r²SCAN predicts that ordered ReS0.5Se1.5 [P3m1, #156] (at the lattice parameters of W2SSe3) has a computed bandgap energy of 0.0 eV. PBEsol0 gives W2GaLiO8 [P2/c, #13] (applied [001]–[010] shear of +4.5%) (remark: doubtful: the step to a band edge, which was taken from another method's bands, may not hold here) a computed bandgap energy of 5.4 eV. PBE+U predicts that ordered PbHf0.5Ti0.5O3 [Pmm2, #25] (ε_biax = +1.6% in the (001) plane) has a computed bandgap energy of 2.4 eV. HSE06@PBE gives ordered Sn0.75Ge0.25O2 [P2, #3] a computed bandgap energy of 3.0 eV. GGA-PBEsol gives PdAgCo2 [P2/m, #10] (+1% uniaxial deformation along [001], cell otherwise fixed) a computed bandgap energy of 0.0 eV. GGA-PBE gives ordered Cd0.8Hg0.2Se [P3m1, #156] a computed bandgap energy of 0.2 eV. PBE+D3(BJ) gives ordered W0.5Mo0.5Se1.5Te0.5 [P3m1, #156] (-4.5% strain applied along the [1-100] axis) a computed bandgap energy of 0.7 eV. When RhZr (phase not stated) is measured, the band gap is 0 eV (a metal, no gap). r²SCAN gives CsCl-type RhZr a computed bandgap energy of 0.0 eV. GGA-PBEsol gives SnTi2Sr3O9 [P4/mmm, #123] a computed bandgap energy of 1.9 eV. GGA-PBEsol predicts that CdPbAs2 [P-4m2] (at 2 GPa) has a computed bandgap energy of 0.0 eV. As measured, LaLuO3 (perovskite, Pnma) has an optical gap of 5.6 eV. HSE06 predicts that lanthanum lutetium oxide [I4/mcm, #140] has a computed bandgap energy of 4.1 eV. B3PW91 predicts that Cd3SeTe2 [P3m1, #156] has a computed bandgap energy of 1.3 eV.